Simulation summary

A neutral Si monovacancy (V_Si) (site 2 of 2) in ZrSi3O8 [Cmmm] (supercell size: 24 atoms, reference: pure elements) was studied in SCAN+rVV10 (remark: doubtful: it includes the strain energy of another functional's geometry), where its defect formation energy equals 12.7 eV.
the zirconium titanium tantalum germanide Zr3TiTa2Ge4 [Amm2] was studied in PET-OMat-S (machine-learned potential), where its E_f equals -0.7 eV atom⁻¹.
Within rVV10, Sn substituting for Ti in TiBr2I [Cmcm] (1 in 8) is found to have a substitutional energy of 2.0 eV.
A (010) slab of Mn-Rh-Al compound MnRh6Al5 [Cmmm] (t_film = 18.9 Å) was studied in DFT (LDA), where its DOS within ~0.2 eV of E_F equals 0.346 states/eV per atom, its spin polarization near E_F equals 17.36 % and its largest atomic spin magnetic moment equals 3.686 μB.
Pb3SnSSe3 [P1] was studied in hybrid DFT (HSE06), where its calculated max. energy gap near E_F equals 0.603 eV and its calculated electronic gap between occupied and empty levels equals 0.603 eV.
Within DFT (LDA), a (100) slab of Sc-Zn-Sn compound Sc2Zn2Sn [P4/mbm] (t_film = 13.6 Å) is found to have a work function Φ of 3.7 eV.
A (001) film of Au-Cu-In compound AuCuIn (~14 Å thick, indexed on the ordered crystal's axes, outermost In replaced by Al) was studied in hybrid DFT (HSE06), where its calculated E_gap equals 0.0 eV.
A Te-on-S substitution (Te_S) in Al2SSe2 [I41md] (substitution level 1/6) was studied in optPBE-vdW, where its substitutional energy equals 1.1 eV.
Within r2SCAN+D3(BJ)-ATM, a neutral Ru vacancy in Rb3NaRu2O8 [P-3m1] (42-atom cell) is found to have a total magnetization of the cell of 16 μB and a largest atomic spin magnetic moment of 1.558 μB.
SnSO [P213] was studied in DFT (LDA), where its V/N equals 16 Å3/atom.
A Rh-on-Fe substitution (Rh_Fe) in K2FeC4O4 [Fddd] (substitution level 1/4) was studied in hybrid DFT (HSE06) (remark: doubtful: it includes the strain energy of another functional's geometry), where its substitutional energy equals 1.6 eV.
Within r2SCAN+D3(BJ)-ATM, ordered In0.5Ga0.5F3 [R-3] is found to have a directionally averaged hole effective mass (harmonic mean) of 3.090 m0.